GeSi3 [P-4m2, #115], substitutional Fe on the Ge site (FeGe), alloy with an ordered atomic arrangement by DD-RSH-CAM (remark: less sure for a partly filled d or f shell; this method missed its lab check) → acceptor ionization energy (0/-) 0.61 eV, transition level ε(0/-) measured down from the CBM 0.29 eV
HfZrO4 [Pc], Cu on Hf's site, polar orthorhombic phase, Hf and Zr in alternate (001) planes, charge +2, spin 3/2, about C1 symmetry, nucleus: O with 2 Hf at 2.08 to 2.16 Å, 1 Zr at 2.24 Å and 1 O at 2.31 Å, 5.03 Å from the atom with the most spin by DFT-HSE06 (remark: a lower, rearranged state exists) → ¹⁷O Fermi contact term -16.6 MHz, b(¹⁷O) in A∥ = a + 2b -14.9 MHz, e²qQ/h for ¹⁷O -3.16 MHz, asymmetry of the EFG tensor 0.19, ∫(ρ↑ − ρ↓) dV over the atom's Voronoi cell 0.265 electrons, atomic s spin population ρs (PAW sphere) 0.008 electrons
amorphous HfO2 film surface with an areal OH density of 6.7/nm², (cyclopentadienyl)tris(dimethylamido)hafnium adsorbed on a full inhibitor layer of acetylacetone (enol) (bound by Hacac + OH* → C5H7O2* + H2O; 3.3 per nm²), 1.19 nm² surface unit cell, gas-phase pressure of 10 Pa by transition-state theory on optB88-vdW//r²SCAN+rVV10 (remark: not checked against measurements; one patch of a glass that a learned potential made; with estimated vibrations) → log10 of the equilibrium fractional coverage of the molecular (non-dissociated) precursor state at 250 °C, ignoring its reactions -6.5
otherwise H-passivated Si(001)-(2 × 1) surface, reaction Al(CH3)3(g) → Al(CH3)2* + CH3* (dissociative adsorption) at the two atoms of one dimer (bare Si and bare Si), calculated in a cell of 2.36 square nanometers by HSE06-D3(BJ)//r²SCAN+rVV10 (remark: its k-points omit Γ, so the gap may be too wide) → calculated pre-reaction bandgap of the thin slab with surface states included 1.56 eV, highest occupied orbital energy E_HOMO of the unreacted slab (vacuum level at zero) -5.34 eV, energy of the slab's lowest unoccupied state relative to the vacuum level before reaction -3.78 eV, calculated E_gap (thin slab, incl. surface states, products adsorbed) 2.40 eV
bare (110)-oriented molybdenum surface, surface Mo atom (bonded to 10 Mo, and to N and Ti of the adsorbate; 0.2 Å above the adsorbate-free surface's top heavy atom) beside intact adsorbed Ti(NMe2)4, areal coverage of 0.89 per square nanometer by r²SCAN+rVV10 → smallest bonded Mo–Mo distance 2.68 angstrom, Mo-Mo bond length (max) 3.20 angstrom, bond length between surface Mo and adsorbate N 2.23 angstrom, bond length between surface Mo and adsorbate Ti 2.85 angstrom
acid hydrolysis of the Si–O bond in Si(OH)3-OAl(OH)2(H2O) (aluminum silicate cluster model) with H3O⁺ in aqueous solution, 1 M etchant, 3 more waters treated explicitly, associative channel by ωB97M-V/SMD//B3LYP-D4 (remark: this method missed its lab check; includes the metal's uptake of water; the metal may hold too few waters; forms with a further bridge, which can be much lower, were left out) → electronic energy of the post-reaction complex with respect to the separated reactants -59.5 kJ mol⁻¹
amorphous GaF3 (a-GaF3), reaction Ga(acac)2* + F* + Hacac(g) → Ga(acac)3* + HF(g) at a top Ga atom (originally bonded to 5 F), simulation cell with a 1.39 nm² cross-section parallel to the surface by ωB97M-V//r²SCAN+rVV10 (remark: not checked against measurements; a state may be metastable; crowded by its periodic images; one site of one small amorphous model) → reaction energy of the ligand's uptake 0.02 eV
cobalt monosilicide (CoSi) [P2_13, #198], unsupported 0.66-nm-thick nanosheet with (100) faces, made, slab of 12 atomic layers ending in Co/Si on each side, both truncated 0.87 Å above the next Co/Si plane, 300 K, current flow along the in-plane <100> axis of lower conductance by PBEsol on rescaled r²SCAN geometries (remark: not checked against measurements; functionals differ widely on its moments) → ballistic-limit G/W (chemical potential shift Δμ = -0.2 eV) 2.71 G₀/nm, ballistic-limit G/W (chemical potential shift Δμ = -0.1 eV) 2.75 G₀/nm, ballistic-limit G/W (chemical potential shift Δμ = +0.1 eV) 4.02 G₀/nm, ballistic-limit G/W (chemical potential shift Δμ = +0.2 eV) 4.12 G₀/nm